Calculated properties

Compound  Space group  Case  Functional  Result
PdCoSi₂  P2₁/m, #11  [100]–[010] shear strain: +1.2%  SevenNet-l3i5 (machine-learned potential)  energy relative to the unstrained cell 0.289 meV/atom; shear stress 0.582 GPa
monoclinic nickel diphosphide  C2/c, #15  (100) plane strained biaxially by +1.6%  MACE-MPA-0+D3(BJ) (machine-learned potential)  energy relative to the unstrained cell 9.404 meV/atom; mean in-plane stress, positive in tension 6.442 GPa
Sn₂Mn₅Ti  Amm2, #38  (100) plane strained biaxially by +1.5%  PET-OMat-S (machine-learned potential)  energy relative to the unstrained cell 3.237 meV/atom; mean in-plane stress, positive in tension 2.238 GPa
Zr₂PbBaO₆  Cm, #8  (100) plane strained biaxially by -0.75%  SevenNet-l3i5 (machine-learned potential)  energy relative to the unstrained cell 1.303 meV/atom; mean in-plane stress, positive in tension -1.901 GPa